{"compound": "PtAu₈Ag₆", "space_group": "R3̄, rhombohedral", "method": "DFT-HSE06", "near-Fermi-level density of states (DOS, window half-width ≈ 0.4 eV) [states/eV per atom]": 0.220}
{"compound": "Ca₂Pd₃Si", "space_group": "R3̄m, rhombohedral", "method": "DFT-PBEsol", "near-Fermi-level density of states (DOS, window half-width ≈ 0.4 eV) [states/eV per atom]": 0.375, "arithmetic mean of the Voigt and Reuss shear moduli [GPa]": 42.94, "modulus of elasticity (Hill average) [GPa]": 113.7, "C11 [GPa]": 183.3, "C12 [GPa]": 65.34, "C13 [GPa]": 68.78}
{"compound": "(110) MgScNiCu surface", "space_group": "F4̄3m, cubic", "system": "d_slab = 8.8 Å", "method": "HSEsol", "near-Fermi-level density of states (DOS, window half-width ≈ 0.2 eV) [states/eV per atom]": 0.495}
{"compound": "(112̄0) Ca₂RhAl surface", "space_group": "R3m, rhombohedral", "system": "d_slab = 6.3 Å", "method": "MVS", "vacuum work function [eV]": 3.2}
{"compound": "orthorhombic beryllium silicon nitride", "space_group": "Pna2₁, orthorhombic", "system": "Cu incorporated on the Si sublattice, 1 out of 8", "method": "TM", "calculated maximum gap around the Fermi energy [eV]": 4.021, "calculated occupied-unoccupied gap [eV]": 0.535}
{"compound": "(001) Cs₂CaF₄ surface", "space_group": "I4/mmm, tetragonal", "system": "d_slab = 7.4 Å", "method": "HSEsol", "calculated band gap [eV]": 6.8}
{"compound": "Mg2GeO4", "space_group": "Pbam", "system": "(010) surface, 9.0 Å film", "method": "DFT-HSE06", "surface energy γ [J m-2]": 1.3}
{"compound": "SnSSe", "space_group": "P63mc", "system": "sheet, 3 layers", "method": "DFT (LDA)", "hole effective mass (harmonic mean over directions) [m_e]": 0.377}
{"compound": "CdZn₄O₅", "space_group": "I4̄m2, tetragonal", "system": "Cu incorporated on the Zn sublattice (site 1 of 2), 1 out of 20", "method": "r²SCAN+rVV10", "substitution energy [eV]": 2.5}
{"compound": "FeCo2Ni5", "space_group": "Cmmm", "method": "PBEsol+DMFT", "maximum long-time d-shell magnetic moment in the paramagnetic phase [μ_B]": 2.355, "instantaneous d-shell moment (maximum over sites) [μ_B]": 2.661}
{"compound": "MnFe₂Co₂Ni₇", "space_group": "P4̄m2, tetragonal", "system": "neutral interstitial C, 48 atoms/cell", "method": "DFT-r2SCAN", "near-Fermi-level density of states (DOS, window half-width ≈ 0.4 eV) [states/eV per atom]": 0.532, "electron spin polarization in an energy window around EF [%]": -39.95, "net spin magnetization integrated over the cell [μ_B]": 69.44, "highest spin magnetic moment among all atomic sites [μ_B]": 3.582}
{"compound": "CdHg₃S₂Te₂", "space_group": "R3m, rhombohedral", "method": "DFT-PBEsol", "average volume per atom [Å³ per atom]": 30}
{"compound": "HoFe₃BC", "space_group": "P6₃/mmc, hexagonal", "method": "PBEsol+DMFT", "maximum long-time d-shell magnetic moment in the paramagnetic phase [μ_B]": 0.575, "instantaneous d-shell moment (maximum over sites) [μ_B]": 1.794, "m*/m_band": 1.740}
{"compound": "BeCdHg₆Se₈", "space_group": "P4̄2m, tetragonal", "system": "neutral interstitial Hg, 32 atoms/cell", "method": "DFT-HSE06", "calculated occupied-unoccupied gap [eV]": 0.112}
{"compound": "V4Mo", "space_group": "R-3m", "method": "PET-MAD-S 1.6 (machine-learned potential)", "bulk modulus K [GPa]": 155}
{"compound": "La4Y4Bi3Sb", "space_group": "I4mm", "method": "optB88-vdW", "near-Fermi-level density of states (DOS, window half-width ≈ 0.4 eV) [states/eV per atom]": 1.040}
{"compound": "β-gallium selenide", "method": "DFT (LDA)", "calculated maximum gap around the Fermi energy [eV]": 0.721, "calculated occupied-unoccupied gap [eV]": 0.721, "lab value": "band gap 2.09 eV (hexagonal)"}
{"compound": "ZrPt7Ge2", "space_group": "I4/mmm", "system": "(100) surface, 4.0 Å film", "method": "r²SCAN+D3(BJ)", "surface energy γ [J m-2]": 2.2}
{"compound": "(010) CsCNSe surface", "space_group": "Pnma, orthorhombic", "system": "d_slab = 9.5 Å", "method": "DFT-PBEsol", "calculated Eg (direct) [eV]": 3.655}
{"compound": "1T-chromium ditelluride", "system": "neutral vacant Te site, 27 atoms/cell", "method": "rev-vdW-DF2", "near-Fermi-level density of states (DOS, window half-width ≈ 0.4 eV) [states/eV per atom]": 0.572, "electron spin polarization in an energy window around EF [%]": 49.15, "net spin magnetization integrated over the cell [μ_B]": 22.68, "highest spin magnetic moment among all atomic sites [μ_B]": 2.840}
{"compound": "In₇GaSe₅S₃", "space_group": "P3m1, trigonal", "system": "neutral vacant S site (site 3 of 3), 48-atom host supercell, chemical potentials taken from the elemental phases", "method": "rVV10", "formation energy E_f [eV]": 2.4}
{"compound": "GdAuCu₄", "space_group": "F4̄3m, cubic", "system": "neutral vacant Au site, 24 atoms/cell", "method": "DFT-r2SCAN", "near-Fermi-level density of states (DOS, window half-width ≈ 0.4 eV) [states/eV per atom]": 0.446, "electron spin polarization in an energy window around EF [%]": -2.05, "net spin magnetization integrated over the cell [μ_B]": 28.89, "highest spin magnetic moment among all atomic sites [μ_B]": 6.833}
{"compound": "Pb3O4", "space_group": "Pbam", "system": "(100) surface, 6.8 Å film", "method": "DFT-HSE06", "average distance from each atom to its closest neighbor [Å]": 2.193, "vertical distance between the film's topmost and bottommost nuclei [Å]": 5.527, "shortest interatomic distance [Å]": 2.112}
{"compound": "Ru₂AgCu₃", "space_group": "Amm2, orthorhombic", "method": "DFT (LDA)", "heat of formation [eV/atom]": 0.5}
{"compound": "GdPd₄In", "space_group": "F4̄3m, cubic", "method": "SevenNet-0 (machine-learned potential)", "VRH Poisson's ratio": 0.408, "longitudinal wave velocity of the polycrystalline aggregate [km s⁻¹]": 3.928, "isotropic aggregate VS [km s⁻¹]": 1.545, "Debye temperature derived from elastic moduli [K]": 197.0}
{"compound": "Ba₂Rh₈SO₁₅", "space_group": "R3m, rhombohedral", "method": "DFT-HSE06", "calculated maximum gap around the Fermi energy [eV]": 1.998, "calculated occupied-unoccupied gap [eV]": 0.121}
{"compound": "AuTlBr₄", "space_group": "C2/m, monoclinic", "system": "sheet, 4-layer-thick film", "method": "DFT (LDA)", "calculated Eg (direct) [eV]": 0.810}
{"compound": "Pd₃Te₄", "space_group": "C2/m, monoclinic", "system": "Se incorporated on the Te sublattice (4-fold site), 1 out of 16", "method": "MACE-MPA-0 (machine-learned potential)", "substitution energy [eV]": 0.2}
{"compound": "(100) FrNa₂AsS₄ surface", "space_group": "I4̄2m, tetragonal", "system": "d_slab = 14.4 Å", "method": "DFT-r2SCAN", "electron affinity [eV]": 3.5}
{"compound": "(112̄0) MgHg₂ZnTe₄ surface", "space_group": "R3m, rhombohedral", "system": "d_slab = 11.3 Å", "method": "HLE16", "ionization potential (IP) [eV]": 6.6}
{"compound": "Mg₂HfZrNi₄", "space_group": "Cmmm, orthorhombic", "method": "DFT-r2SCAN", "crystallographic density Dx [g/cm3]": 7.719, "average distance from each atom to its closest neighbor [Å]": 2.674, "mean separation ⟨d⟩ between zirconium and its 14 closest neighbors [Å]": 2.866, "mean separation ⟨d⟩ between hafnium and its 14 closest neighbors [Å]": 2.857}
{"compound": "SnTe₃", "space_group": "P4/mmm, tetragonal", "method": "DFT-PBEsol", "near-Fermi-level density of states (DOS, window half-width ≈ 0.2 eV) [states/eV per atom]": 0.482}